Calculated properties

Q: What does DFT (PBEsol) give for the (11-20) face of trigonal In2GaAs3 (space group P3m1) (6.3 Å thick film)?
A: The electron affinity (EA) is 4.65 eV.

Q: What does SevenNet-0 (machine-learned potential) give for tetragonal NaAlO2 (sodium aluminum dioxide) (space group P4_12_12)?
A: The volume per atom is 12.9 Å³ per atom.

Q: What does DFT (PBEsol) give for the (010) face of monoclinic Sn2SiGe3 (space group Cm) (4.2 Å film with H-terminated surfaces)?
A: The z_max − z_min of the non-H nuclei in the slab is 2.280 Å and the smallest separation between two non-hydrogen atoms is 2.392 Å.

Task: estimate the r2SCAN meta-GGA result for cubic Co3NiSi8 (space group Pm-3m) (remark: doubtful).
Answer: electronic density of states near the Fermi level (within about 0.4 eV) 0.277 states/eV per atom